r²SCAN run on TiN in Fm3̄m, free-standing (100) slab, 1.06 nm thick,, 5 atomic layers, with 5.6 H atoms/nm² adsorbed in an ordered layer on the top face, 300 K, current along [001] (remark: not checked against measurements; the adsorbed layer is unstable against desorbing as molecules) finished: ballistic conductance per unit width = 13.9 G₀/nm, ballistic conductance normalised to cross-sectional area = 1.02 ×10¹⁵ S/m², ballistic G/A as a fraction of the bulk value = 0.905, bulk-normalized conductivity (CRTA, same τ as bulk) = 0.818, fraction of the adsorbate-free film's ballistic conductance along the same lattice direction = 0.864
PBEsol + non-self-consistent spin-orbit coupling on rescaled r²SCAN geometries run on Al₃Zr in I4/mmm, free-standing (110) slab, 0.42 nm thick,, D023 structure, 3 atomic layers, both faces Al-terminated, 300 K, current along [1-1-1] (remark: not checked against measurements; partly reconstructed from the ideal cut; very sensitive to the Fermi level) finished: ballistic conductance per unit width = 1.51 G₀/nm, ballistic conductance normalised to cross-sectional area = 0.277 ×10¹⁵ S/m², ballistic G/A as a fraction of the bulk value = 0.880, bulk-normalized conductivity (CRTA, same τ as bulk) = 0.524
PBEsol on rescaled r²SCAN geometries run on WC in P-6m2, free-standing 1.28 nm thick (0001) film, 9 atomic layers, both faces W-terminated, with 6.8 F atoms/nm² adsorbed in an ordered layer on the top face, 300 K, current along [11-20] (remark: not checked against measurements) finished: ballistic conductance per unit width = 6.03 G₀/nm, ballistic conductance normalised to cross-sectional area = 0.367 ×10¹⁵ S/m², ballistic G/A as a fraction of the bulk value = 1.21, bulk-normalized conductivity (CRTA, same τ as bulk) = 1.08, fraction of the adsorbate-free film's ballistic conductance along the same lattice direction = 0.862
r²SCAN run on Rh in Fm3̄m, free-standing (111) slab, 3.95 nm thick,, 18 atomic layers, 300 K, current along [1-21] (remark: not checked against measurements; magnetic here, unlike the bulk, perhaps spuriously; functionals differ widely on its moments) finished: Sharvin conductance per unit width with EF shifted by -0.2 eV = 94.6 G₀/nm, Sharvin conductance per unit width with EF shifted by -0.1 eV = 92.5 G₀/nm, Sharvin conductance per unit width with EF shifted by +0.1 eV = 92.0 G₀/nm, Sharvin conductance per unit width with EF shifted by +0.2 eV = 92.5 G₀/nm
PBEsol on rescaled r²SCAN geometries run on AuAl₂ in Fm3̄m, free-standing (100) slab, 0.5 nm thick,, 3 atomic layers, both faces Al-terminated, 300 K, current along [011] (remark: not checked against measurements) finished: Sharvin conductance per unit width with EF shifted by -0.2 eV = 5.75 G₀/nm, Sharvin conductance per unit width with EF shifted by -0.1 eV = 6.35 G₀/nm, Sharvin conductance per unit width with EF shifted by +0.1 eV = 7.40 G₀/nm, Sharvin conductance per unit width with EF shifted by +0.2 eV = 7.12 G₀/nm
PBEsol on rescaled r²SCAN geometries run on ScAl in Pm3̄m, free-standing (110) slab, 1.19 nm thick,, 5 atomic layers, 300 K, current along [001] (remark: not checked against measurements) finished: Sharvin conductance per unit width with EF shifted by -0.2 eV = 5.03 G₀/nm, Sharvin conductance per unit width with EF shifted by -0.1 eV = 5.52 G₀/nm, Sharvin conductance per unit width with EF shifted by +0.1 eV = 7.04 G₀/nm, Sharvin conductance per unit width with EF shifted by +0.2 eV = 7.30 G₀/nm
PBEsol on rescaled r²SCAN geometries run on CuAl₂ in I4/mcm, free-standing (101) slab, 0.75 nm thick,, 12 atomic layers, both faces Al-terminated and cut 0.34 Å above the next Cu layer, with 4.3 N atoms/nm² adsorbed in an ordered layer on the top face, 300 K, current along [1-1-1] (remark: not checked against measurements; partly reconstructed from the ideal cut) finished: ballistic conductance per unit width = 4.19 G₀/nm, ballistic conductance normalised to cross-sectional area = 0.433 ×10¹⁵ S/m², ballistic G/A as a fraction of the bulk value = 0.440, bulk-normalized conductivity (CRTA, same τ as bulk) = 0.289, fraction of the adsorbate-free film's ballistic conductance along the same lattice direction = 0.649
PBEsol on rescaled r²SCAN geometries run on OsAl in Pm3̄m, free-standing (110) slab, 0.21 nm thick,, 1 atomic layer, 300 K, current along [001] (remark: not checked against measurements; the relaxation wasn't fully converged) finished: ballistic conductance per unit width = 4.55 G₀/nm, ballistic conductance normalised to cross-sectional area = 1.66 ×10¹⁵ S/m², ballistic G/A as a fraction of the bulk value = 1.32, bulk-normalized conductivity (CRTA, same τ as bulk) = 0.813, G↑/(G↑ + G↓) in the ballistic limit (↑ = majority spin) = 40 %
PBEsol + non-self-consistent spin-orbit coupling on rescaled r²SCAN geometries run on CoSi in P2₁3, free-standing (100) slab, 1.1 nm thick,, 20 atomic layers, both faces Co/Si-terminated and cut 0.87 Å above the next Co/Si layer, with 5.2 Cl atoms/nm² adsorbed in an ordered layer on the top face, 300 K, current along the less conductive in-plane <100> axis (remark: not checked against measurements; functionals differ widely on its moments) finished: ballistic conductance per unit width = 2.91 G₀/nm, ballistic conductance normalised to cross-sectional area = 0.206 ×10¹⁵ S/m², ballistic G/A as a fraction of the bulk value = 2.77, bulk-normalized conductivity (CRTA, same τ as bulk) = 1.84, fraction of the adsorbate-free film's ballistic conductance along the same lattice direction = 0.619
RPBE on rescaled r²SCAN geometries run on WSi₂ in I4/mmm, free-standing (110) slab, 1.14 nm thick,, 5 atomic layers, with 5.6 F atoms/nm² adsorbed in an ordered layer on the top face, 300 K, current along [1-10] (remark: not checked against measurements; functionals differ widely on its moments) finished: Sharvin conductance per unit width with EF shifted by -0.2 eV = 4.89 G₀/nm, Sharvin conductance per unit width with EF shifted by -0.1 eV = 5.75 G₀/nm, Sharvin conductance per unit width with EF shifted by +0.1 eV = 5.54 G₀/nm, Sharvin conductance per unit width with EF shifted by +0.2 eV = 5.90 G₀/nm
r²SCAN run on IrSi in Pnma, free-standing (001) slab, 1.88 nm thick,, 24 atomic layers, both faces Si-terminated and cut 0.89 Å above the next Ir layer, 300 K, current along [010] (remark: not checked against measurements) finished: Sharvin conductance per unit width with EF shifted by -0.2 eV = 14.1 G₀/nm, Sharvin conductance per unit width with EF shifted by -0.1 eV = 14.2 G₀/nm, Sharvin conductance per unit width with EF shifted by +0.1 eV = 15.4 G₀/nm, Sharvin conductance per unit width with EF shifted by +0.2 eV = 15.7 G₀/nm
r²SCAN run on PtAl₂ in Fm3̄m, free-standing (100) slab, 1.67 nm thick,, 11 atomic layers, both faces Al-terminated, 300 K, current along [001] (remark: not checked against measurements) finished: Sharvin conductance per unit width with EF shifted by -0.2 eV = 17.3 G₀/nm, Sharvin conductance per unit width with EF shifted by -0.1 eV = 17.0 G₀/nm, Sharvin conductance per unit width with EF shifted by +0.1 eV = 16.7 G₀/nm, Sharvin conductance per unit width with EF shifted by +0.2 eV = 16.4 G₀/nm
RPBE on rescaled r²SCAN geometries run on TaN in Fm-3m, free-standing 0.88 nm thick (100) film, 4 atomic layers, 300 K, current along [011] (remark: not checked against measurements) finished: ballistic conductance per unit width = 16.9 G₀/nm, ballistic conductance normalised to cross-sectional area = 1.48 ×10¹⁵ S/m², ballistic G/A as a fraction of the bulk value = 0.914, bulk-normalized conductivity (CRTA, same τ as bulk) = 0.807
GGA-PBEsol run on Co in P6₃/mmc, free-standing (0001) slab, 1.19 nm thick,, 6 atomic layers, with 9.6 H atoms/nm² adsorbed in an ordered layer on the top face, 300 K, current along [11-20] (remark: not checked against measurements) finished: Sharvin conductance per unit width with EF shifted by -0.2 eV = 14.1 G₀/nm, Sharvin conductance per unit width with EF shifted by -0.1 eV = 14.7 G₀/nm, Sharvin conductance per unit width with EF shifted by +0.1 eV = 15.8 G₀/nm, Sharvin conductance per unit width with EF shifted by +0.2 eV = 16.8 G₀/nm
PBEsol on rescaled r²SCAN geometries run on TaP in I41md, free-standing 3.04 nm thick (112) film, 28 atomic layers, unlike faces with the top one Ta-terminated, 300 K, current along [11-1] (remark: not checked against measurements; functionals differ widely on its moments) finished: ballistic conductance per unit width = 3.89 G₀/nm, ballistic conductance normalised to cross-sectional area = 0.0997 ×10¹⁵ S/m², ballistic G/A as a fraction of the bulk value = 3.18, bulk-normalized conductivity (CRTA, same τ as bulk) = 1.62
r²SCAN run on Cu₂Al₃ in P3̄m1, free-standing (112̄0) slab, 0.61 nm thick,, 3 atomic layers, 300 K, current along [1-100] (remark: not checked against measurements) finished: ballistic conductance per unit width = 5.88 G₀/nm, ballistic conductance normalised to cross-sectional area = 0.741 ×10¹⁵ S/m², ballistic G/A as a fraction of the bulk value = 1.33, bulk-normalized conductivity (CRTA, same τ as bulk) = 1.15